strontium copper fluoride (SrCu6F8) (space group R-3), +2.25% biaxial strain in the (0001) plane, other dimensions held by evGW0@r2SCAN → calculated bandgap 1.89 eV
PtNi4Zn (space group Cmmm), spins alternating (001) planes by PBEsol → volume per atom 11.6 Å³/atom
NbCo3Al2 intermetallic (space group P4/mmm) by LDA → calculated bandgap 0.00 eV
barium cadmium sulfide (Ba2CdS3) (space group P-3m1) by PBEsol → elastic tensor component C33 76.76 GPa, elastic tensor component C44 27.20 GPa, νH 0.363, longitudinal acoustic velocity (polycrystalline average) 3.937 km s⁻¹, transverse elastic wave velocity in the polycrystal 1.827 km s⁻¹, Debye temperature derived from elastic moduli 204.1 K
BaRh3Sn2 intermetallic (space group P6/mmm), -3% biaxial strain in the (11-20) plane by PBEsol (remark: doubtful) → DOS within ~0.2 eV of EF 0.312 states/eV per atom, elastic strain energy 30.38 meV atom⁻¹
ZnNiC6N6 (space group Fm-3m) by HSE06 → unit cell dimension a 10.30 angstrom, mass per unit volume 1.701 g/cm³, nearest-neighbor distance averaged over all atoms 1.273 angstrom
BaZn2As2 (space group P-3m1), +2% biaxial strain in the (0001) plane by optB88-vdW → elastic strain energy 5.426 meV atom⁻¹, mean in-plane stress σ∥ (positive = tensile) 1.769 GPa
lead cadmium telluride (PbCdTe2) (space group P-4m2) by HSE06 → calculated direct gap Eg,dir 1.610 eV
magnesium copper arsenide (MgCuAs) (space group I41md) by MACE-MPA-0 (machine-learned potential) → elastic tensor component C11 94.13 GPa, elastic tensor component C12 46.01 GPa, elastic tensor component C13 62.64 GPa, elastic tensor component C33 123.1 GPa, elastic tensor component C44 -2.36 GPa
scandium titanium arsenide (ScTi2As) (space group Cmcm), on the lattice of ScZr2As by PBEsol+DMFT → highest long-lived on-site d-electron moment in the paramagnetic (PM) phase 0.356 μ_B, maximum instantaneous local moment of a d shell 1.715 μ_B, quasi-particle mass in units of the bare band mass 1.255
Co4Rh5Zn intermetallic (space group P4/mmm), +1% uniaxial strain along [100] by PBEsol+DMFT → highest long-lived on-site d-electron moment in the paramagnetic (PM) phase 0.884 μ_B, maximum instantaneous local moment of a d shell 1.704 μ_B, quasi-particle mass in units of the bare band mass 2.015
cobalt silicide (Co5Si) (space group Cmmm), spins ferromagnetic by AM05 → calculated bandgap 0.00 eV
barium ruthenium fluoride (BaRuF6) (space group R-3m) by SOGGA → maximum local spin moment 1.516 μ_B
cesium cadmium aluminum phosphide (CsCdAlP2) (space group C2/m) by PET-MAD-S 1.6 (machine-learned potential) → lowest q = 0 optical phonon frequency ν_opt (minus sign if imaginary) 41.38 cm^-1
calcium tin oxide (Ca2SnO4) (space group Pbam), +3% biaxial strain in the (001) plane, other dimensions held by r2SCAN → elastic strain energy 20.24 meV atom⁻¹, mean in-plane stress σ∥ (positive = tensile) 8.057 GPa
magnesium thallium cadmium fluoride (MgTl2CdF6) (space group P4/mmm), at 3 GPa by PBEsol → calculated bandgap 3.23 eV
SnBa4Ge3O12 (space group P1), +2% biaxial strain in the (001) plane, other dimensions held by PBEsol → conduction-band effective mass 0.52 m_e
Ti3Mg intermetallic (space group Pm-3m) by PBEsol → ΔEf 0.16 eV per atom
GaIn3P3As (space group Cm), on the lattice of In3GaP3Sb by HSE06 → calculated bandgap 0.79 eV
YSeS (space group Cm) by B1WC → calculated bandgap 2.61 eV
cobalt rhodium arsenide (CoRhAs2) (space group Pmc21) by PBEsol → lowest q = 0 optical phonon frequency ν_opt (minus sign if imaginary) 111.1 cm^-1
C6H5FN2 (space group P-1) by DD-RSH-CAM → calculated direct gap Eg,dir 6.416 eV
uranium nickel phosphide (UNi2P2) (space group I4/mmm), +2.25% uniaxial strain along [110] by HISS → DOS within ~0.2 eV of EF 0.280 states/eV per atom, spin polarization around the Fermi energy 32.48 %, maximum local spin moment 2.001 μ_B
HfInTe2 (space group R-3m) by SCAN → DOS within ~0.2 eV of EF 0.517 states/eV per atom, average vF 5.674 10⁵ m/s